Co$_3$Ga$_2$Zn$_2$ (space group #166), using the Co$_3$Ga$_2$Al$_2$ cell parameters; PBEsol (remark: doubtful: the average over energy may be far from the value at the Fermi level itself, and can even change the other way); N(E) within ~0.2 eV of E$_F$: 0.817 states/eV per atom
Hf$_4$Mo$_3$ (space group #166), using the Nb$_4$Mo$_3$ cell parameters; PBEsol; N(E) within ~0.2 eV of E$_F$: 1.229 states/eV per atom; arithmetic mean of the Voigt and Reuss shear moduli: 51.11 GPa; Hill-averaged Young's modulus: 142.7 GPa; elastic modulus C$_{11}$: 300.0 GPa; elastic modulus C$_{12}$: 202.3 GPa; elastic modulus C$_{13}$: 192.3 GPa
Ba$_2$AgCd$_4$Al$_3$ (space group #115); rev-vdW-DF2; N(E) within ~0.2 eV of E$_F$: 0.509 states/eV per atom
Mo2CrTaN4 (space group P-3m1), on the lattice of Mo2CrRuN4; BLYP; N(E) within ~0.2 eV of E$_F$: 0.503 states/eV per atom
CrRuFe$_2$ (space group #123), +1.6% strain applied along the [110] axis; BEEF-vdW (remark: doubtful); N(E) within ~0.2 eV of E$_F$: 1.206 states/eV per atom; Fermi-surface average of v$_F$: 3.053 10⁵ m/s; spin polarization near E$_F$: -25.11 %; highest spin moment of any atom: 2.196 μ_B; strain energy per atom: 2.325 meV atom⁻¹; uniaxial stress (tension positive): 3.686 GPa
Tl2RhCl2Br4 (space group C2/m); r²SCAN; N(E) within ~0.2 eV of E$_F$: 0.798 states/eV per atom
Ta$_4$AlSn (space group #97); r²SCAN; N(E) within ~0.2 eV of E$_F$: 0.649 states/eV per atom
TiNb$_4$ (space group #12), +0.8% strain applied along the [100] axis; r²SCAN+rVV10; N(E) within ~0.2 eV of E$_F$: 1.318 states/eV per atom
NbRu4Al (space group F-43m); LDA; N(E) within ~0.2 eV of E$_F$: 1.093 states/eV per atom
Y$_2$Pt$_2$In (space group #127), (001) in-plane biaxial strain of -1.5%; HLE17 (remark: doubtful); N(E) within ~0.2 eV of E$_F$: 0.591 states/eV per atom
Pd$_5$Cu$_2$Sb (space group #139); vdW-DF-cx; N(E) within ~0.2 eV of E$_F$: 0.448 states/eV per atom
technetium hexafluoride (TcF$_6$) (space group #148); r²SCAN+D3(BJ) (remark: doubtful: a missing or small moment may come from starting with too little spin, or none); N(E) within ~0.2 eV of E$_F$: 1.774 states/eV per atom
V2CrMn3 (space group R-3m), on the lattice of Mo2CrMn3; PBEsol; N(E) within ~0.2 eV of E$_F$: 1.897 states/eV per atom
V$_3$CoNi$_2$Si$_3$ (space group #156); PBEsol; N(E) within ~0.2 eV of E$_F$: 0.862 states/eV per atom
Ni$_3$B$_2$ (space group #71), +2% strain applied along the [001] axis; PBEsol; N(E) within ~0.2 eV of E$_F$: 0.382 states/eV per atom; strain energy per atom: 1.937 meV atom⁻¹; uniaxial stress (tension positive): 3.901 GPa
SrVF$_6$ (space group #225); r²SCAN; N(E) within ~0.2 eV of E$_F$: 1.000 states/eV per atom; spin polarization near E$_F$: 100 %; highest spin moment of any atom: 1.000 μ_B